DFT results

Pb3HgS3Se in Pmmm; PET-OMAD-S (machine-learned potential); ΔEf -0.40 eV per atom
Ni2TaMg in Fm-3m; BEEF-vdW; ΔEf -0.16 eV per atom
Zr2HfY3P6 in C2/m; PET-MAD-S 1.6 (machine-learned potential); ΔEf -1.67 eV per atom
Al4Ga2N5As in Cm; HSE; ΔEf -0.85 eV per atom